formula	space group	functional	remark	result
Rb3Ag2HAs4O14	P-1	r2SCAN	-	density of states effective mass for electrons 10 m_0; effective DOS Nc (T = 300 K) 8.4e+20 per cm³; CB1–CB2 separation within the CBM spin channel 0.00 eV; valence-band hole effective mass 4.8 m_0; hole DOS effective mass 12 m_0; effective DOS Nv (T = 300 K) 1e+21 per cm³
Pd₈Sc₂As	P4/mmm	r2SCAN	-	scandium 3d density of states at the Fermi energy per eV per scandium atom 0.16; palladium 4d density of states at the Fermi energy per eV per palladium atom 0.10; arsenic 4s density of states at the Fermi energy per eV per arsenic atom 0.011; arsenic 4p density of states at the Fermi energy per eV per arsenic atom 0.39
SmSr₂SbO₆	P2₁/c	HSE06	4f levels left out	calculated direct gap Eg^dir 5.75 eV; calculated band gap including spin-orbit coupling 5.61 eV; calculated spin-orbit-corrected direct band-gap energy 5.75 eV
SnCr₈Cu₃S₁₆	R3m	r2SCAN	-	plasma frequency ωp 0.79 eV; rms electron group velocity at EF 1.25 ×10⁵ m/s; ρ·λ 110 ×10⁻¹⁶ Ω m²; minimum plasma energy ħω_p 0.40 eV; largest principal plasma frequency 0.92 eV; product of resistivity and electron mean free path along the most favourable axis 81.2 ×10⁻¹⁶ Ω m²
YOS	Cmce	r2SCAN	-	EFG Vzz (S) 25.2 ×10²¹ V/m²; ηQ(S) 0.05; S quadrupolar coupling constant CQ (absolute value) 42.2 MHz; highest ν_NQR(S) 21.1 MHz
Y₅Te₅Se₂	C2/m	r²SCAN+rVV10	-	spectral reflectance R(λ) at 450 nm 36 %; spectral reflectance R(λ) at 550 nm 27 %; spectral reflectance R(λ) at 633 nm 24 %; spectral reflectance R(λ) at 650 nm 24 %
Al₂Ca₃N₄	C2/m	r2SCAN	-	first-neighbor distance r(Al–N) 1.85 Å; first-neighbor distance r(Ca–N) 2.37 Å
AuCu₅	P6̄2m	r2SCAN	-	total DOS at the Fermi energy calculated with SOC 0.32 per eV per atom
Ni₆B₂As	Immm	r2SCAN	-	formation energy -0.20 eV atom⁻¹
C₂₃H₁₆O	P1̄	r²SCAN+rVV10	-	formation energy -0.02 eV atom⁻¹
AuSb₄	P2₁/c	r²SCAN+rVV10	-	calculated band gap including spin-orbit coupling 0.00 eV
ZnCu₄Mn	C2/m	r2SCAN	-	average Bader volume per Mn atom 11.4 Å^3; average Bader volume per Cu atom 12.6 Å^3; average Bader volume per Zn atom 12.2 Å^3